{"compound": "K2Au2ZrS4", "space_group": "No. 21", "method": "DFT (PBEsol)", "remark": "doubtful", "harmonic average of the effective mass of holes over crystal directions [m_e]": 0.712}
{"compound": "SnGeS2Se2", "space_group": "No. 11", "system": "2D form, 4 layers thick", "method": "EV93", "harmonic average of the effective mass of holes over crystal directions [m_e]": 0.679}
{"compound": "K2InGaS4", "space_group": "Pc", "method": "DFT (PBEsol)", "harmonic average of the effective mass of holes over crystal directions [m_e]": 1.035, "mixing enthalpy with respect to Pna21 KInS2 and Pna21 KGaS2 [meV per atom]": 0.930}
{"compound": "K3ScH4F2", "space_group": "No. 2", "method": "DFT (r2SCAN)", "remark": "doubtful", "harmonic average of the effective mass of holes over crystal directions [m_e]": 1.940}
{"compound": "Hf2Zr3S7Se3", "space_group": "Cm", "system": "sheet, 1 layer", "method": "r²SCAN+rVV10", "harmonic average of the effective mass of holes over crystal directions [m_e]": 0.243}
{"compound": "ZrSnTe4", "space_group": "No. 36", "system": "2D form, 1-layer slab", "method": "r²SCAN+D3(BJ)", "harmonic average of the effective mass of holes over crystal directions [m_e]": 0.512}
{"compound": "CaTl2Br4", "space_group": "No. 12", "method": "DFT (r2SCAN)", "harmonic average of the effective mass of holes over crystal directions [m_e]": 1.166}
{"compound": "Zr2PtS6", "space_group": "No. 12", "method": "DFT (LDA)", "remark": "doubtful", "harmonic average of the effective mass of holes over crystal directions [m_e]": 1.031}